Calculated properties

compound  system  theory  remark  result
4H-CSi  N_C-H_i, C_k site, net magnetic moment 0 μB when the charge is +2 and 1 μB when it is +1  r2SCAN  a lower electronic state was found; it has rearranged away from the named sites; one charge is never the lowest (negative U); the pair isn't bound at some charges; one vibration describes it poorly; the carrier changes its orbital on the way; from an extrapolated curve; such barriers missed their lab check, and real ones can be far lower  Marcus capture barrier (electron capture at charge +2) 0.10 eV; Marcus capture barrier (hole capture at charge +1) 0.04 eV
interstitial H in amorphous In-Ga-Zn oxide (In:Ga:Zn = 2:1:1)  mean over 6 sites with 2 In + 1 Zn around the hydroxyl's O  HSE06  a learned potential made the glass; not checked against measurements  lowest single-hop barrier (charge +1, the proton moves to another O) 0.60 eV
α-cristobalite SiO2(101) with 4.9 single silanols per nm²  C atom (in a molecule with no bond to the surface; bonded to 2 H and 2 C) of intact adsorbed EtCOOH, coverage 0.61 per nm²  r²SCAN on r²SCAN+rVV10 geometries  -  Bader charge of C (ground state) 0.01 e; Bader charge of C (with the core hole, counting its charge) -1.10 e; adsorbate's gain of Bader electrons with the core hole (which overstates the charge transfer) 0.07
wet-chemical oxidation of the Si-C bond in a SiOCH low-k dielectric (Si(OSiH3)3-CH3 cluster) by aqueous H2SO5  3 further explicit waters, etchant at 1 mol/L, its parts already together, an alternative to the lowest path found, one-step oxidation  r²SCAN-D4/SMD//B3LYP-D4  this method missed its lab check  Gibbs energy barrier at 25 °C (largest rise from the reactants or any minimum reached first) 130.3 kJ/mol
surface step Si2H6* + Cl* → SiH3SiH2* + HCl* on the (110) face of tungsten  -  rev-vdW-DF2  not checked against measurements; an adsorbate has partly split  reaction energy (each species adsorbed separately) 2.08 eV
rutile TiO2 with 2 Gd for Ti and 1 O vacancy in 8 formula units  lowest arrangement found, stress-free, space group Imm2, the ideal rutile cell's axes a ≤ b  PBEsol  the same calculation in r2SCAN+rVV10 missed its lab check; its symmetry isn't settled; undoped rutile TiO2 comes out much too soft  soft-mode frequency along a 58 cm-1; soft-mode frequency along b 58 cm-1; soft-mode frequency along c 97 cm-1; soft-mode share of the ionic permittivity along a 0.17; soft-mode share of the ionic permittivity along b 0.17; soft-mode share of the ionic permittivity along c 0.38
a single Cu adatom on Cu(111) with Bi in a quarter of its top layer  -  transition-state theory on RPBE with r²SCAN+rVV10's prefactor  not checked against measurements; the added element's arrangement is assumed  rate per path of hopping in the easiest direction (25 °C) 2.8e+06 s⁻¹; rate per path of hopping in the easiest direction (100 °C) 4.2e+07 s⁻¹; rate per path of hopping in the easiest direction (250 °C) 9.5e+08 s⁻¹; rate per path of hopping in the easiest direction (400 °C) 5.4e+09 s⁻¹
the gas-phase dissociative electron attachment e⁻ + GaMe3(NH3) → GaMe2(NH3) + CH3⁻  -  ωB97M-V//ωB97X-D3(BJ)  not checked against measurements  thermochemical threshold energy at 0 K 3.30 eV